rhombohedral Ba2Zn15Ga2 (No. 166)
functional: r²SCAN
interband ε2 at 0.5 eV: 101
interband ε2 at 0.75 eV: 83
interband ε2 at 1 eV: 66
interband ε2 at 1.25 eV: 57
interband ε2 at 1.5 eV: 55
interband ε2 at 2 eV: 38

orthorhombic BaAg4 (No. 69)
functional: r²SCAN
interband ε2 at 0.5 eV: 46
interband ε2 at 0.75 eV: 47
interband ε2 at 1 eV: 40
interband ε2 at 1.25 eV: 26
interband ε2 at 1.5 eV: 19
interband ε2 at 2 eV: 13

monoclinic Sr2MgIn2 (No. 12)
functional: r²SCAN
interband ε2 at 3 eV: 9.2
interband ε2 at 5 eV: 3.8

tetragonal Ca2Cu4SnGe3 (No. 115)
functional: r²SCAN
interband ε2 at 3 eV: 12
interband ε2 at 5 eV: 6.7

YRhSi3 (Cmmm)
functional: r²SCAN
interband ε2 at 3 eV: 13
interband ε2 at 5 eV: 10

Mg2Ag3Ga2 (C2/m)
functional: r²SCAN
interband ε2 at 3 eV: 14
interband ε2 at 5 eV: 3.3

tetragonal Ti5Mn4Ag (No. 123)
functional: r²SCAN
interband ε2 at 3 eV: 22
interband ε2 at 5 eV: 8.9

tetragonal Mn2WGe (No. 139)
functional: r²SCAN
interband ε2 at 3 eV: 17
interband ε2 at 5 eV: 12